monoclinic Be2Hg5Te7 (No. 8), neutral Te vacancy (site 1 of 7), cell size N_atoms = 42; r2SCAN; mean outward shift of the defect site's first shell of neighbours: 0.024 Å; largest shift of a host atom: 3.686 Å